Crystal, Space group, System, Method, Energy relative to the C2/m ordering with 48% unlike pairs [meV atom⁻¹]
Nb2Ti5N7, C2/m, C2/m order with 33% unlike pairs, GFN1-xTB (tight binding), 20.26